First-principles data

Calculations on CaBiO2I (I4mm) with G0W0@r²SCAN yield a calculated excess of the least direct gap over the band gap by G0W0, before the exciton of 0.32 eV.